(100) ordered PtGe0.5Si0.5 surface (Pmma, #51), 4.9-Å-thick slab by DFT (PBEsol) → density of states within about 0.2 eV of the Fermi level 0.179 states/eV per atom
AuBi2, (111) film, about 8 Å thick by r2SCAN+rVV10 → density of states within about 0.2 eV of the Fermi level 0.422 states/eV per atom